Calculated properties

Calculations on interstitial O in amorphous In-Ga-Zn oxide (In:Ga:Zn = 4:1:1) (at a site where it rests at charge 0 as a peroxide ion, with O bonded to Zn at 2.08 Å, In at 2.16 Å, and O bonded to In at 2.18 Å, In at 2.31 Å, Zn at 2.36 Å) with HSE06 (relaxed in HSE06) (remark: a learned potential made the glass; not checked against measurements, and a related check on crystals missed; one site in one model) yield a defect correlation energy U_eff of -1.02 eV.
Calculations on the reaction Hf(CpH)Cl* → HfCl* + CpH* on Hf/N-terminated HfN(100) with RPBE//rev-vdW-DF2 (remark: this method puts whole depositions too far uphill) yield a Δ_rE for separately adsorbed species of 1.26 eV.
With transition-state theory on PBEsol with r²SCAN+rVV10's prefactor, we obtain for a lone Bi adatom at a square-microfaceted A step on Re(0001) (remark: the same calculation in r2SCAN+rVV10 missed its lab check on barriers) an interlayer mass-transport rate per path, hopping mechanism, downward, at 25 °C of 2.7e+06 s⁻¹, an interlayer mass-transport rate per path, hopping mechanism, downward, at 100 °C of 3.7e+07 s⁻¹, an interlayer mass-transport rate per path, hopping mechanism, downward, at 250 °C of 7.4e+08 s⁻¹ and an interlayer mass-transport rate per path, hopping mechanism, downward, at 400 °C of 3.9e+09 s⁻¹.
Calculations on a complex of P substituting for Si and P substituting for Si (PSi–PSi) in disilicon dinitride oxide (Si₂N₂O) (No. 36) (charge +1, spin 1/2, about C1 symmetry, nucleus: O with 1 P at 1.50 Å, 2.22 Å from the atom with the most spin) with HSE06 (remark: this charge is never the stable one) yield an a_iso(¹⁷O) of -232 MHz, an anisotropic ¹⁷O hyperfine coupling constant b (A∥ = a + 2b) of -24.4 MHz, an oxygen-17 quadrupole coupling constant (QCC) of -5.00 MHz, an EFG asymmetry (V_xx − V_yy)/V_zz of 0.30, a spin density integrated over the atom's Voronoi cell of 0.170 electrons and a site-projected net spin of s character (PAW sphere) of 0.026 electrons.
With r2SCAN, we obtain for F substituting for As (FAs) in gallium(III) arsenide (GaAs) (charge 0, C2v symmetry, atom: the defect's F, with 2 Ga as neighbours) a highest local vibrational mode (LVM) frequency with only this atom allowed to move of 262 1/cm, a middle principal Einstein frequency of the atom with the rest of the lattice held fixed of 191 1/cm, a single-atom vibrational frequency in the softest direction with all other atoms frozen of 144 1/cm and a highest single-atom vibrational wavenumber in a 64-site cell with one k-point and all other atoms frozen of 260 1/cm.
With r2SCAN, we obtain for Ar at a vacancy trap on the Ti sublattice of titanium disilicide (TiSi₂) (No. 63) (Ar coordinated by 10 Si and 2 Ti) (remark: not checked against measurements; the lowest interstitial has a host atom off its site, which may take a high barrier to reach; the small cell strains the interstitial, raising its energy) a binding energy of interstitial argon to the vacancy excluding ZPE (positive for attraction) of 4.16 eV and an interstitial Ar–vacancy binding energy including zero-point energy (positive = attractive) of 4.16 eV.
Calculations on a Co atom (in C10H9Co2O4; bonded to 3 C and Co, and to 2 Ir of the surface; one of 2 alike) of reacted dicobalt hexacarbonyl tert-butylacetylene (split into C10H9Co2O4 (on Ir), 2 × CO (on Ir) and H (on Ir)) on uncovered (111) face of iridium (at a coverage of 0.63/nm²) with r²SCAN ΔSCF on r²SCAN+rVV10 geometries (remark: its lab check passed, but had no case like this; its calibration, in a metal, may not carry over; other products may be lower; less sure for a transition metal in a compound) yield a BE(Co 2p3/2) relative to the Fermi edge with single-line experimental calibration of 778.68 eV.
With HISS, we obtain for P_In near the Al₂O₃/In-terminated InP(001) interface (8.6 Å into the InP from interface 2, the lower cation-terminated (001) face of InP against Al2O3, at a site bonded to 4 P) (remark: one site in one model; one charge is only metastable; the same calculation in HSE06 missed its lab check) an E(0/-1) − E_V, with E_V of InP of 1.94 eV.